Boltzmann equation in r²SCAN run on rhombohedral TiNb3O6 (titanium niobium oxide) (R-3) finished: off-diagonal fraction κ_OD/κ_L at 300 K (BTE, r2SCAN) = 2.77 %, ratio of κ_L in the most conductive direction to that in the least conductive at 300 K (Boltzmann transport, r²SCAN) = 1.19, minimum over directions of the lattice thermal conductivity κ_l at 300 K from r2SCAN Boltzmann transport = 10.96 W/(m·K), mean phonon Γ/ω (r2SCAN, 300 K) = 1.2 %, orientation-averaged phonon thermal conductivity at 300 K from r²SCAN Boltzmann transport calculations = 11.64 W/(m·K)
hybrid DFT (HSE06) run on monoclinic SnSi2O6 (C2/c) finished: theoretical band-gap energy = 4.95 eV
derived from AMSET without the carriers' screening of phonons (r²SCAN's bands fitted to HSE06's, with spin-orbit coupling), and from the phonons' Boltzmann equation (r²SCAN+rVV10) run on BeGeAs2 (I-42d) finished: maximum n-type thermoelectric figure of merit at 900 K (κ_L scaled from 300 K) = 0.282
r²SCAN, from the optical spectrum run on CaCu2Ga3 (P6/mmm) finished: Drude plasma frequency = 6.19 eV
Boltzmann equation in r²SCAN run on orthorhombic Ca3GdTe4 (calcium gadolinium telluride) (Pmmm) (remark: without scattering by electrons or spins; metallic, and in good metals electrons carry most of the heat; the lattice part leaves out scattering by electrons, so may be too high) finished: ratio of κ_L in the most conductive direction to that in the least conductive at 300 K (Boltzmann transport, r²SCAN) = 1.47, minimum over directions of the lattice thermal conductivity κ_l at 300 K from r2SCAN Boltzmann transport = 7.61 W/(m·K), directionally averaged lattice contribution to the thermal conductivity at 300 K (DFT, r2SCAN) = 8.8 W/(m·K)
r²SCAN+rVV10 run on orthorhombic Pr3BiTe2 (praseodymium bismuth telluride) (Cmmm) finished: mass per unit volume = 7.37 g/cc, formation energy ΔE_cp relative to the most competing phases = 0 meV per atom, density of states at the Fermi energy = 0.45 per eV per atom
r²SCAN, from the optical spectrum run on tetragonal Mn-Ni compound MnNi4 (I4/m) finished: Drude plasma frequency = 5.58 eV
vdW-DF-cx run on rhombohedral GeSb2Se4 (R3m) finished: theoretical band-gap energy = 0.17 eV
r²SCANh run on monoclinic Ba2Ge3O8 (C2/m) finished: V/N = 13.6 Å³ per atom
isotropic Eliashberg theory in r²SCAN run on monoclinic Sc6Bi5Te (scandium bismuth telluride) (C2/m) finished: isotropic Eliashberg T_c = 0.0 K
HSE06+D3 run on orthorhombic Na2NiS2 (sodium nickel sulfide) (Cmc21) finished: net spin moment = 0.00 μB/atom
DFT (r2SCAN) run on La3BiO6 (P21/c), (100) surface finished: surface energy γ = 0.02 J m⁻²